Calculated properties

Formula; Symmetry; System; Method; Result
Fe3InSi2; P6/mmm; (21-31) surface; r2SCAN; surface energy 1.6 J/m²
ScTiN; Pmc21; -; r2SCAN, from the optical spectrum; plasma energy of the free electrons 1.41 eV
FeIr2; Immm; -; r2SCAN; volume 14 Å³ per atom
GdNi3; R-3m; -; r2SCAN; "share of the positive part of the expansion at 300 K that modes with a negative Grüneisen parameter cancel, by r2SCAN 0.00 %; mean linear thermal expansion at 300 K in the full quasi-harmonic approximation by r2SCAN 11.8 10⁻⁶/K"
Nd2Er3Te6; C2/m; -; linear response in r2SCAN; electron-phonon coupling λ 0.41
Na2Zn2Al; Immm; -; r2SCAN; volume 22 Å³ per atom
Cr3GaN; P-4m2; -; r2SCAN; "density 6.35 g/cm³; energy above competing phases 45 meV/atom; cohesive energy 3.97 eV/atom; states at Fermi level 0.48 per eV per atom"
LuMn6AlGe5; P-6m2; (11-20)-oriented surface; r2SCAN; surface energy 1.4 J/m²